compound; symmetry; system; functional; remark; result
GaAl₃P₄; P4̄3m, no. 215; cobalt incorporated on the aluminum sublattice (CoAl), ordered alloy; DD-RSH-CAM; this charge state isn't settled; "nearest-neighbour Co–P distance, charge state +1 2.40 Å; off-center distance of the Co dopant, charge state +1 0.00 Å; nearest-neighbour Co–P distance, charge state 0 2.40 Å; off-center distance of the Co dopant, charge state 0 0.01 Å; nearest-neighbour Co–P distance, charge state -1 2.40 Å; off-center distance of the Co dopant, charge state -1 0.00 Å"
Ni₂Al₃; P3̄m1, no. 164; freestanding 1.4-nm-thick (112̄0)-oriented thin film, 7-layer slab at 300 K, current in the [11̄00] direction; RPBE on rescaled r2SCAN geometries; not checked against measurements; "ballistic conductance per unit width 10.6 G₀/nm; ballistic conductance per unit cross-sectional area 0.579 ×10¹⁵ S/m²; ballistic conductance per unit area normalised by its bulk value 0.991; bulk-normalized conductivity (CRTA, same τ as bulk) 0.680"
hydroxylated monoclinic HfO2(-111), with 2.3 terminal OH and 2.3 bridging OH per nm²; -; "Cl atom (bonded to Nb; Cl-Nb 2.32 Å; one of 2 alike) of intact adsorbed NbCl5, coverage 0.76 per nm²"; r2SCAN ΔSCF on r2SCAN+rVV10 geometries; "its lab check passed, but had no case like this; a bond of the surface opens"; Cl 2p3/2 BE (vs. E_vac of the adsorbate-free surface, one-point calibration to experiment) 204.00 eV
RhF₆* → RhF₅* + F* step on a RhSi(011) surface (MnP type, b < a < c) terminated by Si and precovered with 12.6 Si atoms per nm²; -; supercell area of 1.58 nm²; RPBE//rev-vdW-DF2; "the surface itself rearranges; the layer rearranges into a higher form than its reference, and a lower one may exist; the search may have missed a lower arrangement of the layer; no saddle was found on the path; further bonds break past the saddle"; barrier along the proposed path, relative to the gas-phase reactant -6.51 eV
the reaction Ru(acac)2(CO)2(g) + 6 AlH3(N(CH3)3)(g) → RuAl6(s) + 6 N(CH3)3(g) + 2 CH3CHCH2(g) + 6 CO(g) + 10 H2(g); -; acac: acetylacetonate; optB88-vdW//rev-vdW-DF2; this method missed its lab check, putting depositions too far uphill; "E_elec(products) − E_elec(reactants) 6.63 eV; ΔrG at 200 °C, pi = 1 bar for every gas -5.52 eV; ΔrG at 300 °C, pi = 1 bar for every gas -7.81 eV; ΔrG at 400 °C, pi = 1 bar for every gas -10.10 eV"
interstitial O in non-crystalline In-Zn oxide of metal ratio In:Zn = 5:1; -; where the defect of charge 0 is a peroxide species, first O coordinated to Zn at 1.95 Å and In at 2.36 Å, second to Zn at 2.12 Å and In at 2.15 Å, EF at the bottom of the conduction band, with respect to 1/2 O₂; r2SCAN meta-GGA; "a learned potential made the glass; not checked against measurements, and a related check on crystals missed; a single hole may be bound too weakly; one site in one model; includes a lasting rearrangement of the glass"; charged-state formation energy (q = -1) 0.09 eV
amorphous In-Ga-Zn-O (In:Ga:Zn = 1:2:1); -; Ga atom (bonded to 4 O at 1.79 to 1.92 Å), quenched, defect-free, sample ID 5; HSE06 on r2SCAN geometries; "such values missed their lab check; a learned potential made the glass"; ⁷¹Ga NMR quadrupolar coupling parameter C_Q -21.1 MHz
bare Mo(110); -; "C atom (bonded to H and 2 C, and to Mo of the surface; C-C 1.49 Å, C-surface Mo 2.09 Å; one of 2 alike) of intact adsorbed Mo(C6H6)2, coverage 0.89 per nm²"; r2SCAN on r2SCAN+rVV10 geometries; partly dissociated, with a bond stretched by over 18%; "Bader atomic charge q(C) in the electronic ground state -0.23 e; atoms-in-molecules (AIM) charge on C with the core vacancy present and its charge counted -1.16 e; adsorbate Bader electron gain in the core-hole state (overstates charge transfer) 0.90; peak-to-peak variation of the initial-state carbon 1s shift among like atoms 0.31 eV"